{"compound": "platinum palladium nickel silicide PtPd2Ni3Si3", "space_group": "Amm2, #38", "system": "(010) face, slab thickness = 5.2 Å", "method": "DFT-PBEsol", "work function [eV]": 4.71}